When a Si atom (in C2H7O2Si; bonded to 2 O and C, and to O of the surface) of the adsorbed product of the step O-SiMe(OMe)2* + H2O → O-SiMe(OH)(OMe)* + MeOH (earlier: SiMe(OMe)3 binds at O-H and loses OMe as MeOH) on OH-terminated amorphous SiO<sub>2</sub> (4.1 OH nm⁻²) (θ = 0.69 nm⁻²) is calculated with r2SCAN on r2SCAN+rVV10 geometries (remark: one small patch, and a learned potential made the glass; the surface is metastable, as it has a lower form; the product may have lower forms), the Q<sub>Bader</sub> of Si (ground state) is 3.10 e, the Si Bader charge (core-hole state, incl. hole charge) is 3.00 e and the adsorbate Bader electron gain in the core-hole state (overstates charge transfer) is 0.22. We ran r2SCAN on r2SCAN+rVV10 geometries on a Si atom (in ClH2Si; bonded to 2 H and Cl, and to F of the surface) of reacted SiH2Cl2 (split into ClFH2Si (with F from the slab, with no bond to the surface) and Cl (on Al)) on AlN(10-10), with one F on each top Al and one H on each top N (θ = 1.08 nm⁻²) (remark: other products may be lower) and found that its Q<sub>Bader</sub> of Si (ground state) is 2.86 e, its Si Bader charge (core-hole state, incl. hole charge) is 2.32 e and its adsorbate Bader electron gain in the core-hole state (overstates charge transfer) is 0.19. We ran r2SCAN on r2SCAN+rVV10 geometries on a surface Si atom (bonded to 2 H and 2 Si; 0.1 Å above the adsorbate-free surface's top heavy atom) beside adsorbed atomic H on Si(100)-(2×1):H with H–Si–Si–H dimers (θ = 0.85 nm⁻²) (remark: a bond of the surface opens) and found that its Q<sub>Bader</sub> of Si (ground state) is 1.17 e and its Si Bader charge (core-hole state, incl. hole charge) is 0.04 e.